DFT-r2SCAN run on Cr3Te2Se2 (space group No. 12) finished: average nearest-neighbor distance at the 6-coordinate Cr site = 2.690 Å